Computed values

compound; symmetry; system; theory; remark; result
InScO3; #194; biaxially strained by +0.75% in the (0001) plane; GGA-PBEsol; doubtful; direction-averaged hole mass m_h (harmonic mean) 0.670 m_e
Al3BP2As2; Pmm2; -; MACE-MPA-0 (machine-learned potential); without LO-TO splitting; highest phonon wavenumber at q = 0 (without LO–TO splitting) 450 cm-1
CuSn4; Ccce; -; TPSS; doubtful: it includes the strain energy of another functional's geometry; formation energy from the elements -0.03 eV per atom
CuInOS; #25; -; MACE-MPA-0 (machine-learned potential); -; lowest ω_opt(Γ) (< 0 if imaginary) 42.38 cm-1